First-principles data

- chalcopyrite ZnSiAs2, substitutional Sn impurity at the Si site, 1 in 8: TASK photon energy at which the absorption coefficient reaches 10 μm⁻¹ 2.732 eV, reflectance at 589 nm 29.99 %, refractive index n (λ = 589 nm) 3.421, optical constant k at λ = 589 nm 0.013, refractive index n (λ = 193 nm) 1.839, optical constant k at λ = 193 nm 2.592
- IrSnSe [P21/c], (100) surface, 11.8 Å film: DFT (LDA) ionization potential 4.35 eV